First-principles data

W₂Mo₂STe₇, sheet, in-plane strain: +1.5%, biaxial by PBE+D3(BJ) → density of states N(E) averaged over approximately E_F ± 0.2 eV 0.300 states/eV per atom, strain-induced change in total energy 4.874 meV atom⁻¹, mean in-plane 2D stress (positive = tensile) 2.986 N/m
Ge₂SbGaTe₅ [P3m1, #156], (0001)-plane biaxial strain: +1.5% by LDA (remark: doubtful) → density of states N(E) averaged over approximately E_F ± 0.2 eV 0.267 states/eV per atom
Sr₂TiTaO₆ [P4/mmm, #123] by GGA-PBEsol → density of states N(E) averaged over approximately E_F ± 0.2 eV 0.199 states/eV per atom
TiGaO₃ [R3c, #161] by LDA → density of states N(E) averaged over approximately E_F ± 0.2 eV 0.545 states/eV per atom, spin polarization ratio near the Fermi energy 94.48 %, maximum site-projected spin moment 0.645 Bohr magnetons
fluorite-type PtGa₂ [Fm3̄m, #225] by r²SCAN → density of states N(E) averaged over approximately E_F ± 0.2 eV 0.356 states/eV per atom, average Fermi velocity 11.31 10⁵ m/s
MoReTe₄, sheet by r²SCAN → density of states N(E) averaged over approximately E_F ± 0.2 eV 0.333 states/eV per atom
Hf₂NbTi₂C₅ [R3m, #160], (0001)-plane biaxial strain: -1.5% by r²SCAN → density of states N(E) averaged over approximately E_F ± 0.2 eV 0.213 states/eV per atom, strain-induced change in total energy 9.862 meV atom⁻¹, average in-plane stress (tensile positive) -9.385 GPa
TiWCr₂C₂ [P4mm, #99], +0.75% [110] uniaxial strain by LAK → density of states N(E) averaged over approximately E_F ± 0.2 eV 0.555 states/eV per atom
ZrTaIrZn [P4mm, #99] by rev-vdW-DF2 → density of states N(E) averaged over approximately E_F ± 0.2 eV 0.801 states/eV per atom, average Fermi velocity 3.533 10⁵ m/s
CuIn [P6̄m2, #187] by r²SCAN → density of states N(E) averaged over approximately E_F ± 0.2 eV 0.290 states/eV per atom
SnSeTe [P3m1, #156], (0001)-plane biaxial strain: +1% by LDA → density of states N(E) averaged over approximately E_F ± 0.2 eV 0.518 states/eV per atom, average Fermi velocity 7.667 10⁵ m/s
palladium [Fm3̄m, #225] by GGA-PBEsol → density of states N(E) averaged over approximately E_F ± 0.2 eV 2.126 states/eV per atom, average Fermi velocity 2.970 10⁵ m/s, Hill-averaged shear modulus G_H 53.95 GPa, Hill Young's modulus E_H 148.8 GPa, elastic stiffness coefficient c11 247.3 GPa, elastic stiffness coefficient c12 184.5 GPa [experiment: shear modulus 43 GPa (polycrystal, coarse-grained, fully dense), Young's modulus 124 GPa (in tension), C11 227.1 GPa (single crystal, 300 K), C12 176 GPa (cubic, single crystal)]
BaPCl [I4mm, #107], keeping the CaPCl lattice by GGA-PBE (remark: doubtful) → density of states N(E) averaged over approximately E_F ± 0.2 eV 0.120 states/eV per atom
WP [P-6m2] by r²SCAN → density of states N(E) averaged over approximately E_F ± 0.2 eV 0.366 states/eV per atom, average Fermi velocity 6.978 10⁵ m/s
Ba2Ru2N3F3 [Fmm2], +1.6% uniaxial strain along [100], other dimensions held by LDA → density of states N(E) averaged over approximately E_F ± 0.2 eV 0.198 states/eV per atom
rhombohedral Sb [R-3m], +2.25% biaxial strain in the (0001) plane by GGA-PBEsol (remark: doubtful) → density of states N(E) averaged over approximately E_F ± 0.2 eV 0.090 states/eV per atom
Si3C2Sn [P3m1] by GGA-PBEsol → density of states N(E) averaged over approximately E_F ± 0.2 eV 0.096 states/eV per atom
WMoP₂As₂ [Cm, #8], -1% [001] uniaxial strain by AM05 → density of states N(E) averaged over approximately E_F ± 0.2 eV 0.184 states/eV per atom
Pb₂RuZrO₆ [I4/m, #87] by GGA-PBEsol → density of states N(E) averaged over approximately E_F ± 0.2 eV 0.296 states/eV per atom, spin polarization ratio near the Fermi energy -83.04 %, maximum site-projected spin moment 1.354 Bohr magnetons
WMo₂ [P3̄m1, #164] by GGA-PBE → density of states N(E) averaged over approximately E_F ± 0.2 eV 0.557 states/eV per atom, average Fermi velocity 7.552 10⁵ m/s
RuAg [P4/mmm, #123] by PW91 → density of states N(E) averaged over approximately E_F ± 0.2 eV 1.429 states/eV per atom, average Fermi velocity 3.520 10⁵ m/s, spin polarization ratio near the Fermi energy 11.02 %
beta-diplatinum silicide, +1.2% [0001] uniaxial strain by GGA-PBE → density of states N(E) averaged over approximately E_F ± 0.2 eV 0.213 states/eV per atom, strain-induced change in total energy 0.547 meV atom⁻¹, σ (uniaxial, tension positive) 1.188 GPa
WReS₂Se₂, sheet by PBEsol+SOC → density of states N(E) averaged over approximately E_F ± 0.2 eV 0.442 states/eV per atom
zirconium carbide [Fm3̄m, #225], keeping the TaC lattice by GGA-PBE → density of states N(E) averaged over approximately E_F ± 0.2 eV 0.136 states/eV per atom